Simulation summary

Crystal	Symmetry	Case	Functional	Remark	Result
Ta(CH3)NCl2 on N-terminated ε-TaN(10-11)	-	-	rev-vdW-DF2	-	net Bader charge on the adsorbate -0.98 e; work function change on adsorption (one adsorbate per 1.12 nm²) 0.11 eV; highest harmonic wavenumber of the adsorbate 2992 cm-1
cubic yttrium sesquioxide	#206	H-Al pair (H_i–Al_Y), lowest-energy configuration for each charge state	DD-r²SCAN	the pair may not be bound; not checked against measurements	lowest principal value of the elastic dipole (positive if it expands the crystal) (charge -1, Fermi level at the valence band top) -15.4 eV; middle principal value of the elastic dipole (positive if it expands the crystal) (charge -1, Fermi level at the valence band top) -11.2 eV; highest principal value of the elastic dipole (positive if it expands the crystal) (charge -1, Fermi level at the valence band top) -8.7 eV
self-supporting (100)-cut sheet of tetragonal anatase (I41/amd) TiO2 made up of 7 layers of cations	-	uncovered surfaces	r²SCAN+rVV10	not checked against measurements	mean cation Bader charge in cation layer 1 (counted from the surface, mean of both faces) 2.28 e; mean cation Bader charge in cation layer 2 (counted from the surface, mean of both faces) 2.33 e; mean cation Bader charge in cation layer 3 (counted from the surface, mean of both faces) 2.37 e; mean cation Bader charge in cation layer 4 (counted from the surface, mean of both faces) 2.36 e
zinc and hafnium co-doped zinc blende GaN, 12.5 at.% Zn and 12.5 at.% Hf on the cation sublattice	-	stress-free, Ga36Zn6Hf6N48 SQS supercell, one configuration	r²SCAN+rVV10	not checked against measurements	energy relative to the wurtzite phase 2.0 meV per formula unit